Calculated properties

| compound | space group | case | method | remark | result | observed |
|---|---|---|---|---|---|---|
| C40 titanium disilicide | - | - | AM05 | - | D(E) averaged from about 0.4 eV below to about 0.4 eV above EF 0.431 states/eV per atom | - |
| rhombohedral Co2Ni3 | R-3m | - | MEAM (force field) | - | Voigt–Reuss–Hill shear modulus 93.40 GPa; Young's modulus (Voigt–Reuss–Hill average) 244.8 GPa; C11 349.2 GPa; C12 144.3 GPa; C13 145.0 GPa; C33 369.3 GPa | Co0.4Ni0.6 (alloy, Fm-3m): Young's modulus 199.07 GPa (film, electrodeposited) |
| tetragonal La2Ni4InGa3 | P-4m2 | neutral gallium antisite on the nickel site (site 2 of 3), 30-atom host supercell, chemical potentials taken from the elemental phases | PET-OMat-S (machine-learned potential) | - | defect formation enthalpy ΔHf 0.0 eV | - |
| B4P3As | I-42m | - | HSE06 | - | directional harmonic mean hole mass ⟨1/mh*⟩⁻¹ 0.265 mₑ | - |
| PuIr2 | Fd-3m | neutral Ir-on-Pu antisite, 24-atom cell | PBEsol | - | largest atomic spin magnetic moment 4.647 μ_B | - |
| triclinic YNiZn11 | P-1 | neutral nickel antisite on the zinc site (next to 1 Ni, 2 Y and 9 Zn), 26-atom host supercell, chemical potentials taken from the elemental phases | PBEsol | - | defect formation enthalpy ΔHf -0.1 eV | - |
| monoclinic Sr2HfBiO6 (010) surface | P2_1/c | 8.9 Å thick film | PBEsol | doubtful: a missing or small moment may come from starting with too little spin, or none | D(E) averaged from about 0.2 eV below to about 0.2 eV above EF 0.220 states/eV per atom | - |
| monoclinic Ge7S3Se4 | Cm | neutral sulfur vacancy (site 1 of 3), 42-atom host supercell, chemical potentials taken from the elemental phases | BEEF-vdW | doubtful: it includes the strain energy of another functional's geometry | defect formation enthalpy ΔHf 1.9 eV | - |
| CoNi5Ga2 | I4/mmm | - | SCAN+rVV10 | doubtful: it includes the strain energy of another functional's geometry | enthalpy of mixing ΔH_mix from the Pm-3m end members Co3Ga and Ni3Ga 13.07 meV per atom | - |
| ScZrNi4Al2 | P-6m2 | - | MS2 | doubtful: it includes the strain energy of another functional's geometry | E_f -0.6 eV/atom | - |
| Rb2TcCl6 | Fm-3m | neutral Cl vacancy, 36-atom cell, from the pure elements | r2SCAN | - | defect formation enthalpy ΔHf 2.0 eV | - |
| orthorhombic MgV2O5 | Cmcm | substitutional cadmium impurity at the vanadium site, doped with 25% cadmium | PBEsol+U | - | net spin magnetisation per cell 1 μ_B; largest atomic spin magnetic moment 0.558 μ_B | - |
| tetragonal Au4GaSnSb2 (100) surface | I4/mmm | 8.4 Å thick film | HSE06 | - | calculated Eg 0.0 eV | - |
| monoclinic Sc5Co (100) surface | C2/m | 20.3 Å thick film | r2SCAN+rVV10 | - | D(E) averaged from about 0.2 eV below to about 0.2 eV above EF 1.245 states/eV per atom | - |
| orthorhombic Cu3BiSe4 | Pmn2_1 | substitutional cadmium impurity at the copper site (site 1 of 2), 1 out of 12 | SOGGA | - | D(E) averaged from about 0.4 eV below to about 0.4 eV above EF 0.604 states/eV per atom | - |
| hexagonal calcium fluoride | P-62m | neutral fluorine vacancy (11-fold site), cell size N_atoms = 54 | PBEsol | - | net spin magnetisation per cell 1 μ_B; largest atomic spin magnetic moment 0.033 μ_B | - |
| monoclinic Cu2C2N2SeS | Cm | - | PBEsol | - | enthalpy of mixing ΔH_mix from the P63mc end members CuCNS and CuCNSe 1.605 meV per atom; directional harmonic mean hole mass ⟨1/mh*⟩⁻¹ 0.613 mₑ | - |
| orthorhombic Co2PtCu5 | Cmmm | - | r2SCAN | - | D(E) averaged from about 0.4 eV below to about 0.4 eV above EF 0.549 states/eV per atom; degree of spin polarisation around EF -48.38 %; largest atomic spin magnetic moment 2.030 μ_B | - |
| monoclinic In3NAsSb | Cm | - | r2SCAN | - | D(E) averaged from about 0.2 eV below to about 0.2 eV above EF 0.101 states/eV per atom | - |
| tetragonal Rb2NaMnF6 | I4/mmm | substitutional zinc impurity at the manganese site, 1 out of 4 | DD-RSH-CAM | doubtful | calculated max. energy gap near EF 4.677 eV | - |
| rhombohedral Ti3Ru4Zn (11-20) surface | R-3m | 10.7 Å thick film | N12 | - | D(E) averaged from about 0.2 eV below to about 0.2 eV above EF 0.680 states/eV per atom | - |
| MoGaO3 | C2/c | - | PBEsol | not the ground state | largest atomic spin magnetic moment 1.861 μ_B | - |
| tetragonal Hf3ZrIn4N8 | I4mm | - | r2SCAN | - | D(E) averaged from about 0.4 eV below to about 0.4 eV above EF 0.168 states/eV per atom; enthalpy of mixing ΔH_mix from the P4/nmm end members HfInN2 and ZrInN2 -0.733 meV per atom | - |
| cubic K3CrH6 (110) surface | Fm-3m | 11.9 Å thick film | BLYP | - | ionization potential (IP) 3.0 eV | - |
| triclinic Ta2Ru5Al3 | P-1 | substitutional silicon impurity at the aluminum site (site 1 of 2), 1 out of 9 | HSE06 | - | energy of substitution -0.2 eV | - |
| monoclinic La3Ir3Ga2 | P2_1/m | neutral lanthanum vacancy (8-fold site), 32-atom host supercell, chemical potentials taken from the elemental phases | r2SCAN+SOC | doubtful: it includes the strain energy of another functional's geometry | defect formation enthalpy ΔHf 3.3 eV | - |
| monoclinic CaPb2Br6 | C2/m | two-dimensional structure, 1-layer slab | LDA | - | energy of cleavage 0.2 J/m² | - |
| monoclinic Sc4OsCl4 | C2/c | - | HSE06 | - | calculated Eg 1.5 eV | - |
| TaMn2Si | Fm-3m | (110) surface, 4.1 Å film | r2SCAN | doubtful: it includes the strain energy of another functional's geometry | surface energy per unit area 2.1 J/m² | - |
| orthorhombic LaGaSe2 (110) surface | Cmcm | 8.2 Å thick film | HSE06 | doubtful | electron affinity 3.9 eV | - |
| monoclinic RuIr2Cu2Al4 | C2 | - | BLYP | - | D(E) averaged from about 0.4 eV below to about 0.4 eV above EF 0.651 states/eV per atom | - |
| monoclinic HfSeTe | Cm | two-dimensional structure, 2-layer slab | HSE06+D3(BJ) | - | ionization potential (IP) 5.1 eV | - |